First-principles data

At the DFT (r2SCAN) level, Ag3NO3Se (#161) shows an elastic constant (C11) of 80.2 GPa, an elastic constant (C12) of 52.0 GPa, an elastic constant (C13) of 42.2 GPa, an elastic constant (C33) of 64.6 GPa, an elastic constant (C44) of 10.4 GPa and an elastic constant (C14) of 7.6 GPa.

At the r2SCAN+U and PBEsol+U level, GeS8V4 (#216) shows an elastic constant (C11) of 104 GPa, an elastic constant (C12) of 43.7 GPa, an elastic constant (C13) of 33.4 GPa, an elastic constant (C22) of 106 GPa, an elastic constant (C23) of 35.9 GPa and an elastic constant (C33) of 109 GPa.

At the DFT (r2SCAN) level, Al6MgO10 (#8) shows an elastic constant (C44) of 94.6 GPa, an elastic constant (C55) of 91.6 GPa, an elastic constant (C66) of 135 GPa, an elastic constant (C15) of 36.9 GPa, an elastic constant (C25) of -39.7 GPa and an elastic constant (C35) of -4.7 GPa.

At the DFT (r2SCAN) level, Cu2GeS2Se2Zn (#42) shows an elastic constant (C44) of 43.7 GPa, an elastic constant (C55) of 46.3 GPa and an elastic constant (C66) of 20.1 GPa.

At the r2SCAN+rVV10 and r2SCAN level, F4GeMg (#5) shows an elastic constant (C46) of -8.0 GPa.

According to DFT (r2SCAN), MgSe3Zn2 (#9) has an elastic constant (C11) of 98.4 GPa, an elastic constant (C12) of 43.7 GPa, an elastic constant (C13) of 36.2 GPa, an elastic constant (C22) of 98.7 GPa, an elastic constant (C23) of 37.1 GPa and an elastic constant (C33) of 104 GPa.

According to DFT (r2SCAN), MoO7SeZn2 (#4) has an elastic constant (C11) of 116 GPa, an elastic constant (C12) of 35.7 GPa, an elastic constant (C13) of 46.3 GPa, an elastic constant (C22) of 52.8 GPa, an elastic constant (C23) of 32.1 GPa and an elastic constant (C33) of 66.0 GPa.

At the PBEsol+U level, F2O4V3 (#31) shows an elastic constant (C11) of 336 GPa, an elastic constant (C12) of 138 GPa, an elastic constant (C13) of 131 GPa, an elastic constant (C22) of 246 GPa, an elastic constant (C23) of 166 GPa and an elastic constant (C33) of 235 GPa.

At the DFT (r2SCAN) level, B2Bi2O7Zn (#32) shows an elastic constant (C11) of 174 GPa, an elastic constant (C12) of 66.0 GPa, an elastic constant (C13) of 72.8 GPa, an elastic constant (C22) of 134 GPa, an elastic constant (C23) of 88.6 GPa and an elastic constant (C33) of 180 GPa.

According to r2SCAN+rVV10 and r2SCAN, Ba2GaS5Y (#36) has an elastic constant (C44) of 18.3 GPa, an elastic constant (C55) of 39.9 GPa and an elastic constant (C66) of 31.1 GPa.

At the DFT (r2SCAN) level, B3BiO6 (#29) shows an elastic constant (C44) of 106 GPa, an elastic constant (C55) of 117 GPa and an elastic constant (C66) of 90.4 GPa.

At the r2SCAN and PBEsol+U level, CoCu2S4Sn (#121) shows an elastic constant (C11) of 105 GPa, an elastic constant (C12) of 68.0 GPa, an elastic constant (C13) of 63.3 GPa, an elastic constant (C33) of 103 GPa, an elastic constant (C44) of 44.0 GPa and an elastic constant (C66) of 48.7 GPa.

According to r2SCAN+rVV10 and r2SCAN, Ba2YInSe5 (Cmc21) has an elastic constant (C11) of 89.2 GPa, an elastic constant (C12) of 23.5 GPa, an elastic constant (C13) of 32.2 GPa, an elastic constant (C22) of 54.7 GPa, an elastic constant (C23) of 28.0 GPa and an elastic constant (C33) of 61.0 GPa.

According to r2SCAN+rVV10 and r2SCAN, Cd4TeSe3 (Pmm2) has an elastic constant (C11) of 75.1 GPa, an elastic constant (C12) of 32.4 GPa, an elastic constant (C13) of 45.4 GPa, an elastic constant (C22) of 74.9 GPa, an elastic constant (C23) of 45.4 GPa and an elastic constant (C33) of 60.6 GPa.

According to DFT (r2SCAN), BPrS3 (#33) has an elastic constant (C11) of 67.3 GPa, an elastic constant (C12) of 53.0 GPa, an elastic constant (C13) of 47.9 GPa, an elastic constant (C22) of 90.7 GPa, an elastic constant (C23) of 40.3 GPa and an elastic constant (C33) of 97.4 GPa.

At the DFT (r2SCAN) level, InAl7N8 (Cm) shows an elastic constant (C11) of 368 GPa, an elastic constant (C12) of 105 GPa, an elastic constant (C13) of 107 GPa, an elastic constant (C22) of 368 GPa, an elastic constant (C23) of 133 GPa and an elastic constant (C33) of 373 GPa.

According to r2SCAN+rVV10 and r2SCAN, As3In4P (#215) has an elastic constant (C11) of 88.4 GPa, an elastic constant (C12) of 50.1 GPa and an elastic constant (C44) of 40.1 GPa.

At the r2SCAN+U and HSE06 level, AlNi2O7Sr2Y (#46) shows an elastic constant (C11) of 206 GPa, an elastic constant (C12) of 67.3 GPa, an elastic constant (C13) of 58.9 GPa, an elastic constant (C22) of 232 GPa, an elastic constant (C23) of 64.6 GPa and an elastic constant (C33) of 261 GPa.

According to DFT (r2SCAN), AsCuGa2Se2 (#36) has an elastic constant (C11) of 112 GPa, an elastic constant (C12) of 45.9 GPa, an elastic constant (C13) of 32.0 GPa, an elastic constant (C22) of 111 GPa, an elastic constant (C23) of 32.6 GPa and an elastic constant (C33) of 131 GPa.

According to r2SCAN+rVV10 and r2SCAN, As12Sn3Sr14 (#146) has an elastic constant (C11) of 81.5 GPa, an elastic constant (C12) of 26.2 GPa, an elastic constant (C13) of 27.1 GPa, an elastic constant (C33) of 63.6 GPa, an elastic constant (C44) of 29.5 GPa and an elastic constant (C14) of 2.4 GPa.

According to r2SCAN+U and PBEsol+U, CrO6PtSb (#102) has an elastic constant (C11) of 281 GPa, an elastic constant (C12) of 225 GPa, an elastic constant (C13) of 160 GPa, an elastic constant (C33) of 509 GPa, an elastic constant (C44) of 113 GPa and an elastic constant (C66) of 230 GPa.

At the DFT (r2SCAN) level, CrMg2N4Sr (#31) shows an elastic constant (C44) of 30.3 GPa, an elastic constant (C55) of 66.1 GPa and an elastic constant (C66) of 67.2 GPa.

In the lab, HgS (P3221) shows a C11 of 35.36 GPa (α (cinnabar), single crystal, constant electric field), a C12 of 7.02 GPa (α (cinnabar), single crystal, constant electric field), a C13 of 8.66 GPa (α (cinnabar), single crystal, constant electric field), a C33 of 48.6 GPa (α (cinnabar)) and a C44 of 21.4 GPa (α (cinnabar), single crystal, constant electric field). According to r2SCAN+rVV10 and r2SCAN, cinnabar (HgS) (#154) has an elastic constant (C11) of 41.6 GPa, an elastic constant (C12) of 11.0 GPa, an elastic constant (C13) of 17.9 GPa, an elastic constant (C33) of 51.7 GPa, an elastic constant (C44) of 19.6 GPa and an elastic constant (C14) of 9.6 GPa.

At the DFT (r2SCAN) level, MoO3 (#7) shows an elastic constant (C46) of -6.1 GPa.

According to r2SCAN and PBEsol+U, AsCrTe (#198) has an elastic constant (C11) of 164 GPa, an elastic constant (C12) of 33.3 GPa and an elastic constant (C44) of 49.0 GPa.

According to r2SCAN+rVV10 and r2SCAN, Ga4Sb2SeSn (#121) has an elastic constant (C11) of 82.2 GPa, an elastic constant (C12) of 40.7 GPa, an elastic constant (C13) of 38.6 GPa, an elastic constant (C33) of 81.6 GPa, an elastic constant (C44) of 39.6 GPa and an elastic constant (C66) of 42.1 GPa.

At the DFT (r2SCAN) level, O9Pb3TiZr2 (#8) shows an elastic constant (C11) of 199 GPa, an elastic constant (C12) of 75.9 GPa, an elastic constant (C13) of 113 GPa, an elastic constant (C22) of 242 GPa, an elastic constant (C23) of 99.8 GPa and an elastic constant (C33) of 130 GPa.

At the DFT (r2SCAN) level, C3GaNSi3 (#6) shows an elastic constant (C44) of 180 GPa, an elastic constant (C55) of 146 GPa, an elastic constant (C66) of 146 GPa, an elastic constant (C15) of 2.1 GPa, an elastic constant (C25) of -2.0 GPa and an elastic constant (C35) of 4.0 GPa.

According to DFT (r2SCAN), BiMgO3 (#146) has an elastic constant (C15) of -11.4 GPa.

According to DFT (r2SCAN), CaFNSr (#160) has an elastic constant (C11) of 139 GPa, an elastic constant (C12) of 41.1 GPa, an elastic constant (C13) of 35.0 GPa, an elastic constant (C33) of 101 GPa, an elastic constant (C44) of 30.6 GPa and an elastic constant (C14) of -8.0 GPa.

According to DFT (r2SCAN), InPt2SbTi2 (#122) has an elastic constant (C11) of 212 GPa, an elastic constant (C12) of 115 GPa, an elastic constant (C13) of 115 GPa, an elastic constant (C33) of 210 GPa, an elastic constant (C44) of 66.8 GPa and an elastic constant (C66) of 67.2 GPa.

At the r2SCAN and HSE06 level, Gd3O24Y13 (#5) shows an elastic constant (C44) of 73.3 GPa, an elastic constant (C55) of 53.8 GPa, an elastic constant (C66) of 71.8 GPa, an elastic constant (C15) of 0.3 GPa, an elastic constant (C25) of 0.1 GPa and an elastic constant (C35) of 0.3 GPa.